How well do first-principles methods describe cubic ZrO2 (Fm-3m)?

LO phonon. Calculations give 685 cm⁻¹ with PBE0, 665 cm⁻¹ with r²SCAN, 669 cm⁻¹ with r2SCAN+D4, 698 cm⁻¹ with HSE06+D3, 671 cm⁻¹ with r2SCAN+D3, 649 cm⁻¹ with GGA-PBEsol, 633 cm⁻¹ with GGA-PBE, 671 cm⁻¹ with r2SCAN+rVV10, 701 cm⁻¹ with r2SCAN0, 649 cm⁻¹ with revPBE+D3, 683 cm⁻¹ with HSE, 664 cm⁻¹ with LDA, 624 cm⁻¹ with revPBE and 693 cm⁻¹ with HSEsol. In the lab it is 680 cm⁻¹ (fluorite).

Poisson's ratio. Calculations give 0.303 with optB88-vdW, 0.305 with GGA-PBE, 0.273 with rigid-ion Morse (force field), 0.342 with MACE-MPA-0 (machine-learned potential), 0.311 with LDA, 0.271 with PET-MAD-S 1.6 (machine-learned potential), 0.304 with r²SCAN, 0.323 with SevenNet-l3i5 (machine-learned potential), 0.31 with GGA-PBEsol, 0.3 with PET-OMAD-S (machine-learned potential), 0.31 with rVV10+U, 0.306 with LAK, 0.304 with r2SCAN+rVV10 and 0.319 with SevenNet-0 (machine-learned potential). Experiment gives 0.31 (cubic, 298 K) and 0.32 (cubic, ceramic, cubic form).

Static dielectric constant. Calculations give 36.11 with LDA, 48.32 with GGA-PBE, 39.78 with r²SCAN, 37.76 with r2SCAN+D3(BJ), 38.41 with r2SCAN+D3(BJ)-ATM and 40.34 with GGA-PBEsol. In the lab it is 27.2 (cubic) and 29.3 (cubic).